formula & theory & remark & result \\
\hline
antimony adatom on silver (111) & RPBE & the same calculation in r2SCAN+rVV10 missed its lab check on barriers & E$_{d}$ (hopping, easiest direction) 0.054 eV \\
a single Rh adatom on Rh(100) & RPBE & the same calculation in r2SCAN+rVV10 missed its lab check on barriers & E$_{d}$ (hopping, easiest direction) 0.859 eV; surface exchange barrier 1.084 eV \\
a single Rh adatom on Si(111), with one F on each top Si atom & DFT (PBEsol) & the same calculation in r2SCAN+rVV10 missed its lab check on barriers; it lies within the top layers, so is no ordinary adatom; an idealized termination & E$_{d}$ (hopping, easiest direction) 1.992 eV \\
individual Mo adatom on Ru(0001) at +1.5% (tensile) in-plane biaxial strain & RPBE & not checked against measurements & E$_{d}$ (hopping, easiest direction) 0.547 eV \\
manganese adatom on aluminum (111) & r²SCAN+rVV10 & this method missed its lab check on barriers & E$_{d}$ (hopping, easiest direction) 0.037 eV \\
chlorine adatom on iridium (111) & r²SCAN+rVV10 & this method missed its lab check on barriers & E$_{d}$ (hopping, easiest direction) 0.152 eV \\
single Ni adatom on the Ni(111) surface & r²SCAN+rVV10 & this method missed its lab check on barriers & E$_{d}$ (hopping, easiest direction) 0.096 eV \\
individual Pt adatom on Cu(100) at +1.5% (tensile) in-plane biaxial strain & r²SCAN+rVV10 & not checked against measurements & E$_{d}$ (hopping, easiest direction) 1.069 eV; surface exchange barrier 0.642 eV \\
single Co adatom on a single pseudomorphic layer of Ru on Ta(110) & r²SCAN+rVV10 & not checked against measurements; it's partly embedded in the top layer; functionals disagree on its spin; the slab's magnetism may be an artefact; the clean slab's structure differs between functionals; the added element's arrangement is assumed & E$_{d}$ (hopping, easiest direction) 0.595 eV \\
single Ru adatom on a single pseudomorphic layer of Ta on Mo(110) & DFT (PBEsol) & not checked against measurements; the added element's arrangement is assumed & E$_{d}$ (hopping, easiest direction) 0.721 eV \\
single Ru adatom on Co(0001) with Pt in a quarter of its top layer & RPBE & not checked against measurements; the added element's arrangement is assumed & E$_{d}$ (hopping, easiest direction) 0.611 eV \\
a single F adatom on bare α-Al2O3(0001) & DFT (PBEsol) & the same calculation in r2SCAN+rVV10 missed its lab check on barriers & E$_{d}$ (hopping, easiest direction) 2.514 eV \\
single Rh adatom on clean InP(110) & HSE06//r²SCAN+rVV10 & the same calculation in r2SCAN+rVV10 missed its lab check on barriers; it lies within the top layers, so is no ordinary adatom & E$_{d}$ (hopping, easiest direction) 0.393 eV; second-lowest directional hopping barrier for surface diffusion 1.139 eV \\
Ru/Mo(2 ML)/W(110) (single adatom, pseudomorphic film) & RPBE & not checked against measurements; the added element's arrangement is assumed & E$_{d}$ (hopping, easiest direction) 0.695 eV \\
isolated Ru atom on a single WS$_{2}$ layer & HSE06//r²SCAN+rVV10 & the same calculation in r2SCAN+rVV10 missed its lab check on barriers & E$_{d}$ (hopping, easiest direction) 0.842 eV \\
isolated Ru atom on a single WSe$_{2}$ layer & r²SCAN+rVV10 & this method missed its lab check on barriers & E$_{d}$ (hopping, easiest direction) 0.920 eV \\
single Si adatom on bare CoSi2(111), ending in a Si-Co-Si trilayer & RPBE & the same calculation in r2SCAN+rVV10 missed its lab check on barriers & E$_{d}$ (hopping, easiest direction) 0.674 eV \\
Ni adatom on bare TiN(111), Ti-terminated & r²SCAN+rVV10 & this method missed its lab check on barriers; the program warned about an electronic state; the slab's magnetism may be an artefact & E$_{d}$ (hopping, easiest direction) 0.138 eV \\
a single Ag adatom on monolayer MoS2 & HSE06//r²SCAN+rVV10 & the same calculation in r2SCAN+rVV10 missed its lab check on barriers & E$_{d}$ (hopping, easiest direction) 0.048 eV \\
isolated W adatom on clean β-Mo$_{2}$N(001) & r²SCAN+rVV10 & this method missed its lab check on barriers; the adatom is metastable, as it's lower once it enters or rearranges the surface; the slab's magnetism may be an artefact & E$_{d}$ (hopping, easiest direction) 1.114 eV \\
isolated Rh adatom on clean β-Si$_{3}$N$_{4}$(0001) & rev-vdW-DF2 & the same calculation in r2SCAN+rVV10 missed its lab check on barriers; the surface is metastable, as it has a lower form & E$_{d}$ (hopping, easiest direction) 2.172 eV \\
single F adatom on clean GaN(10-10) & rev-vdW-DF2 & the same calculation in r2SCAN+rVV10 missed its lab check on barriers & E$_{d}$ (hopping, easiest direction) 0.375 eV; second-lowest directional hopping barrier for surface diffusion 2.134 eV \\
single aluminum adatom on the clean (001) face of tetragonal W$_{2}$N isostructural with β-Mo$_{2}$N & rev-vdW-DF2 & the same calculation in r2SCAN+rVV10 missed its lab check on barriers; the surface is metastable, as it has a lower form & E$_{d}$ (hopping, easiest direction) 0.960 eV \\